At the ωB97X-D3(BJ) level, the gas-phase protolysis Ga(CH3)3 + CH3SH → Ga(CH3S)(CH3)2 + CH4 shows a length of the newly formed Ga–S bond in the first product of 2.20 angstrom, a Mayer's bond order for the new gallium-sulfur bond in the first-listed product of 1.16, a Hirshfeld charge of Ga in the first product of 0.46 e, a newly formed H–C bond distance in product 2 of 1.10 angstrom and a Mayer's bond order for the new hydrogen-carbon bond in the second-listed product of 1.00.